Simulation summary

formula	symmetry	system	functional	result
Y5Sc4Rh4	No. 87	-	PBEsol	incompressibility 80 GPa
BaPbZr2O6	No. 225	-	HSE06	electron effective mass m* 0.37 mₑ
Pb3SnS4	P21/m	(010) surface, 8.3 Å film	HSE06	electron affinity χ 3.0 eV
NbPd6Au2	No. 71	-	PET-OMAD-S (machine-learned potential)	polycrystalline shear wave velocity 2.262 km/s; elastic Debye temperature θD 304.9 K
Po2Bi2Se	R-3m	I substituting for Se, 1 in 7	HSE06+D3(BJ)	computed E_LUMO − E_HOMO 0.000 eV
Sc2CrIr5B2	No. 127	-	r2SCAN	D(E) averaged from about 0.4 eV below to about 0.4 eV above EF 0.343 states/eV per atom; DOS spin polarization near EF 65.30 %; largest atomic spin magnetic moment 2.812 μB
Y2CBr2	No. 166	2D slab, number of layers: 2	HSE06+D3	electron affinity χ 4.6 eV
cadmium gallate	No. 40	N dopant on an O site (NO) (site 1 of 3), 1 of 24 replaced	r2SCAN+D3(BJ)	total magnetization of the cell 1 μB; largest atomic spin magnetic moment 0.612 μB
YCoNi3Sn6	No. 8	-	r2SCAN	avg. distance from Co to its 8 NNs 2.624 Å; avg. distance from Ni to its 8 NNs 2.639 Å
PbO	P212121	(100) surface, 7.9 Å film	PBEsol	ionization potential 4.3 eV
Ca5Zn4Ge	-	(110)-oriented slab, thickness ≈ 10 Å, indices referred to the ordered cell, Sr substituted for the outermost Ca	HSE06	vacuum work function 2.8 eV
Sr8N4O	No. 216	-	r2SCAN	electron effective mass m* 0.77 mₑ
Ca2Pd3Zn	No. 166	Zr dopant on a Ca site (ZrCa), 1 of 8 replaced	HSE06	D(E) averaged from about 0.4 eV below to about 0.4 eV above EF 0.365 states/eV per atom
CaZnP	No. 12	(001) slab, 6.3 Å thick	PBEsol+D3(BJ)	ionization potential 3.1 eV
Co8Cu	I4/mmm	-	BEEF-vdW	D(E) averaged from about 0.2 eV below to about 0.2 eV above EF 1.059 states/eV per atom; DOS spin polarization near EF -71.92 %; largest atomic spin magnetic moment 1.658 μB
AlSn4	Ccce	(001) surface, 6.6 Å film	PBEsol	avg. NN distance rNN 2.744 Å; slab thickness between the outermost nuclei 4.881 Å; separation of the closest pair of atoms 2.706 Å